Calculated properties

aqueous cleavage of the Hf-N bond of Hf(NH2)3-NHHf(NH2)3 (a cluster model of a nitrogen-rich nitride of Hf) by HCl, route starting with metal binding of the new group, in 1 M pre-associated etchant with 3 extra explicit solvent waters by r2SCAN-D4/SMD//B3LYP-D4 (remark: this method missed its lab check; includes the metal's uptake of water; the metal may hold too few waters; forms with a further bridge, which can be much lower, were left out) => Gibbs energy of the reactant complex relative to the separated reactants (25 °C) -421.5 kJ/mol, Gibbs energy of the intermediate relative to the separated reactants (with the bond whole and a new group other than water on the metal, 25 °C) -445.8 kJ/mol, Gibbs energy of the product complex relative to the separated reactants (25 °C) -402.8 kJ/mol
aqueous-phase oxidation of SiHF2-GeH3 (a cluster representing SiGe) at the Si-Ge bond by the HO2⁻ ion, stepwise oxidative pathway, 1 M etchant, 3 added explicit waters by LC-ωPBE-D3(BJ)/SMD//B3LYP-D4 (remark: this method missed its lab check) => Gibbs energy of the reactant complex relative to the separated reactants (25 °C) 23.8 kJ/mol, Gibbs energy of the intermediate relative to the separated reactants (adduct, 25 °C) -45.0 kJ/mol, Gibbs energy of the second transition state relative to the separated reactants (Ge-O forms, Si-Ge breaks, O-O breaks and H transfer, 25 °C) 11.5 kJ/mol, Gibbs energy of the product complex relative to the separated reactants (25 °C) -511.2 kJ/mol
the aqueous cleavage of the Si-O bond of Si(OH)F2-OSiH3 (a cluster model of SiO2) by HF2⁻, 3 further explicit waters, etchant at 1 mol/L, associative path by DLPNO-CCSD(T)/CBS//B3LYP-D4 plus ωB97M-V/SMD solvation (remark: this method missed its lab check) => Gibbs energy of the reactant complex relative to the separated reactants (25 °C) 19.7 kJ/mol, Gibbs energy of the first transition state relative to the separated reactants (Si-F forms, 25 °C) 35.2 kJ/mol, Gibbs energy of the first intermediate relative to the separated reactants (adduct, 25 °C) -1.1 kJ/mol, Gibbs energy of the second transition state relative to the separated reactants (Si-F forms and H transfer, 25 °C) 36.9 kJ/mol, Gibbs energy of the second intermediate relative to the separated reactants (adduct, 25 °C) 22.2 kJ/mol, Gibbs energy of the third intermediate relative to the separated reactants (adduct, 25 °C) 3.3 kJ/mol
aqueous cleavage of the Hf-O bond of Hf(OH)3-OAl(OH)2(H2O) (a cluster model of doped or mixed HfO2) by water, microsolvated by 3 additional waters, hydrolysis in pure water by ωB97M-V/C-PCM//B3LYP-D4 (remark: this method missed its lab check; includes the metal's uptake of water; the metal may hold too few waters; forms with a further bridge, which can be much lower, were left out) => Gibbs energy of the reactant complex relative to the separated reactants (25 °C) -114.5 kJ/mol, Gibbs energy of the transition state relative to the separated reactants (Hf-O breaks, 25 °C) -30.3 kJ/mol, Gibbs energy of the product complex relative to the separated reactants (25 °C) -101.8 kJ/mol
aqueous-phase hydrolysis of the Ga-P linkage by H3O⁺ in the Ga(OH)2(H2O)-PH2 cluster representing GaP, reactants plus 2 explicit H2O, etchant conc. 1 M, hydrolysis route by LC-ωPBE-D3(BJ)/SMD//B3LYP-D4 (remark: this method missed its lab check; includes the metal's uptake of water; the metal may hold too few waters) => Gibbs energy of the reactant complex relative to the separated reactants (25 °C) -25.2 kJ/mol, Gibbs energy of the first transition state relative to the separated reactants (3 H transfers, 25 °C) 30.3 kJ/mol, Gibbs energy of the product complex relative to the separated reactants (25 °C) -21.3 kJ/mol
aqueous cleavage of the Si-O bond of Si(CH=CH2)(OH)2-OSiH3 (a cluster model of a low-k film or a silane's monolayer) by acid hydrolysis with H3O⁺, 3 additional explicit water molecules, 1 M etchant, associative mechanism by ωB97M-V/C-PCM//B3LYP-D4 (remark: this method missed its lab check; probably too high, as the hydronium must stay beside the bond) => Gibbs energy of the reactant complex relative to the separated reactants (25 °C) 34.3 kJ/mol, Gibbs energy of the first transition state relative to the separated reactants (Si-O forms and 2 H transfers, 25 °C) 87.3 kJ/mol, Gibbs energy of the intermediate relative to the separated reactants (adduct, 25 °C) 80.5 kJ/mol, Gibbs energy of the product complex relative to the separated reactants (25 °C) 46.9 kJ/mol
the aqueous cleavage of the Si-O bond of Si(OH)2-O in the ring Si(OH)2O(SiH2O)3 (a cluster model of SiO2) by acid hydrolysis with H3O⁺, 3 further explicit waters, etchant at 1 mol/L, associative path by ωB97M-V/C-PCM//B3LYP-D4 (remark: this method missed its lab check; probably too high, as the hydronium must stay beside the bond) => Gibbs energy of the reactant complex relative to the separated reactants (25 °C) 42.9 kJ/mol, Gibbs energy of the first intermediate relative to the separated reactants (adduct, 25 °C) 97.5 kJ/mol, Gibbs energy of the second intermediate relative to the separated reactants (adduct, 25 °C) 89.5 kJ/mol, Gibbs energy of the third transition state relative to the separated reactants (Si-O breaks and H transfer, 25 °C) 89.1 kJ/mol, Gibbs energy of the product complex relative to the separated reactants (25 °C) 62.6 kJ/mol
Al–O bond cleavage in Al(OH)F(H2O)-OAl(OH)2(H2O) (a cluster model of Al2O3) by HF in aqueous solution, with 3 extra explicit water molecules and 1 M etchant, route where the new group first attaches to the metal by ωB97M-V/SMD//B3LYP-D4 (remark: this method missed its lab check; includes the metal's uptake of water; the metal may hold too few waters; forms with a further bridge, which can be much lower, were left out) => Gibbs energy of the reactant complex relative to the separated reactants (25 °C) -39.2 kJ/mol, Gibbs energy of the first transition state relative to the separated reactants (Al-F forms and H transfer, 25 °C) 23.3 kJ/mol, Gibbs energy of the intermediate relative to the separated reactants (with the bond whole and a new group other than water on the metal, 25 °C) -72.6 kJ/mol, Gibbs energy of the second transition state relative to the separated reactants (Al-O breaks, 25 °C) -22.8 kJ/mol, Gibbs energy of the product complex relative to the separated reactants (25 °C) -58.6 kJ/mol
the aqueous cleavage of the Si-O bond of Si(OSi(OH)3)(OH)2-OSi(OH)3 (a cluster model of SiO2) by H3PO4, 3 further explicit waters, etchant at 1 mol/L, associative path by LC-ωPBE-D3(BJ)/SMD//B3LYP-D4 (remark: this method missed its lab check) => Gibbs energy of the reactant complex relative to the separated reactants (25 °C) 10.7 kJ/mol, Gibbs energy of the first transition state relative to the separated reactants (Si-O forms, 25 °C) 60.5 kJ/mol, Gibbs energy of the intermediate relative to the separated reactants (adduct, 25 °C) 51.1 kJ/mol, Gibbs energy of the second transition state relative to the separated reactants (Si-O breaks and H transfer, 25 °C) 60.4 kJ/mol, Gibbs energy of the product complex relative to the separated reactants (25 °C) 20.9 kJ/mol
B(OH)2-OSi(OH)3 + H3O⁺ acid hydrolysis reaction in water (B-O cleavage, borosilicate glass cluster model), no further explicit waters, etchant at 1 mol/L, associative path by LC-ωPBE-D3(BJ)/SMD//B3LYP-D4 (remark: this method missed its lab check; with so few waters the separated reactants lie too high, so the etchant seems too reactive) => Gibbs energy of the reactant complex relative to the separated reactants (25 °C) -11.7 kJ/mol, Gibbs energy of the first transition state relative to the separated reactants (B-O forms, 25 °C) 69.4 kJ/mol, Gibbs energy of the intermediate relative to the separated reactants (adduct, 25 °C) 49.7 kJ/mol, Gibbs energy of the product complex relative to the separated reactants (25 °C) 14.0 kJ/mol
germanium–hydrogen bond cleavage in Ge(OH)3-H by HF under aqueous conditions, 3 additional explicit water molecules, 1 M etchant, associative mechanism by ωB97M-V/C-PCM//B3LYP-D4 (remark: this method missed its lab check) => Gibbs energy of the reactant complex relative to the separated reactants (25 °C) 22.2 kJ/mol, Gibbs energy of the first transition state relative to the separated reactants (Ge-F forms and 2 H transfers, 25 °C) 45.1 kJ/mol, Gibbs energy of the intermediate relative to the separated reactants (adduct, 25 °C) 39.5 kJ/mol, Gibbs energy of the second transition state relative to the separated reactants (Ge-H breaks and H transfer, 25 °C) 116.9 kJ/mol, Gibbs energy of the product complex relative to the separated reactants (25 °C) -12.5 kJ/mol
aqueous cleavage of the Si-C bond of Si(OH)3-C≡CH (a cluster model of a low-k film, as made or after a plasma) by HF, 3 additional explicit water molecules, 1 M etchant, associative mechanism by ωB97M-V/C-PCM//B3LYP-D4 (remark: this method missed its lab check) => Gibbs energy of the reactant complex relative to the separated reactants (25 °C) 17.5 kJ/mol, Gibbs energy of the first transition state relative to the separated reactants (Si-F forms and 2 H transfers, 25 °C) 67.4 kJ/mol, Gibbs energy of the intermediate relative to the separated reactants (adduct, 25 °C) 38.5 kJ/mol, Gibbs energy of the second transition state relative to the separated reactants (Si-C breaks and 2 H transfers, 25 °C) 94.6 kJ/mol, Gibbs energy of the product complex relative to the separated reactants (25 °C) -64.5 kJ/mol
Si-N bond-breaking step in wet etching of SiBN (modeled by the Si(NH2)3-NHBH2 cluster) by liquid water, 3 additional explicit water molecules, pure water, associative mechanism by ωB97M-V/C-PCM//B3LYP-D4 (remark: this method missed its lab check) => Gibbs energy of the reactant complex relative to the separated reactants (25 °C) 24.9 kJ/mol, Gibbs energy of the first transition state relative to the separated reactants (Si-O forms, 25 °C) 82.6 kJ/mol, Gibbs energy of the first intermediate relative to the separated reactants (adduct, 25 °C) 1.7 kJ/mol, Gibbs energy of the second transition state relative to the separated reactants (Si-O forms and H transfer, 25 °C) 88.2 kJ/mol, Gibbs energy of the second intermediate relative to the separated reactants (adduct, 25 °C) 1.4 kJ/mol, Gibbs energy of the third transition state relative to the separated reactants (Si-N breaks and H transfer, 25 °C) 77.0 kJ/mol
Si-Si bond oxidation by HOCl in water (silicon cluster model Si(SiH3)2(OH)-SiH3), single-step oxidation in 1 M etchant, 3 extra water molecules treated explicitly by ωB97M-V/SMD//B3LYP-D4 (remark: this method missed its lab check) => Gibbs energy of the reactant complex relative to the separated reactants (25 °C) 23.5 kJ/mol, Gibbs energy of the transition state relative to the separated reactants (2 Si-O bonds form, Si-Si breaks, O-Cl breaks and 2 H transfers, 25 °C) 76.1 kJ/mol, Gibbs energy of the product complex relative to the separated reactants (25 °C) -434.8 kJ/mol
breaking of the Ga-P bond in a cluster model of GaP, Ga(OH)2(H2O)-PH2, on reaction with OH⁻ in the aqueous phase, reactants plus 2 explicit H2O, etchant conc. 1 M, hydrolysis route by r2SCAN-D4/SMD//B3LYP-D4 (remark: this method missed its lab check; includes the metal's uptake of water; the metal may hold too few waters) => Gibbs energy of the reactant complex relative to the separated reactants (25 °C) -67.5 kJ/mol, Gibbs energy of the first transition state relative to the separated reactants (Ga-O forms and Ga-P breaks, 25 °C) 25.6 kJ/mol, Gibbs energy of the intermediate relative to the separated reactants (with the bond broken and no new group other than water on the metal, 25 °C) 0.9 kJ/mol, Gibbs energy of the second transition state relative to the separated reactants (H transfer, 25 °C) -3.8 kJ/mol, Gibbs energy of the product complex relative to the separated reactants (25 °C) -65.6 kJ/mol
aqueous-phase oxidation of Si(SiH3)2(OH)-SiH3 (a model cluster for silicon) by HO2⁻ at the Si-Si bond, stepwise oxidative pathway, 1 M etchant, 3 added explicit waters by r2SCAN-D4/SMD//B3LYP-D4 (remark: this method missed its lab check) => Gibbs energy of the reactant complex relative to the separated reactants (25 °C) -20.7 kJ/mol, Gibbs energy of the first transition state relative to the separated reactants (Si-O forms, 25 °C) 16.7 kJ/mol, Gibbs energy of the intermediate relative to the separated reactants (adduct, 25 °C) -0.7 kJ/mol, Gibbs energy of the second transition state relative to the separated reactants (Si-O forms, Si-Si breaks, O-O breaks and H transfer, 25 °C) -14.3 kJ/mol, Gibbs energy of the product complex relative to the separated reactants (25 °C) -520.8 kJ/mol